Simulation summary

an O vacancy with added 2 F near the interface of orthorhombic Hf0.5Zr0.5O2(100) on amorphous SiO2 (0.3 Å from interface 1, on the orthorhombic Hf<sub>0.5</sub>Zr<sub>0.5</sub>O<sub>2</sub> side) was studied in HISS (remark: one site in one model; the defect moves or rebonds away from this site; the same calculation in HSE06 missed its lab check), where its trap level E<sub>t</sub>(+2/+1) referenced to E<sub>V</sub> of orthorhombic Hf<sub>0.5</sub>Zr<sub>0.5</sub>O<sub>2</sub> equals 1.67 eV.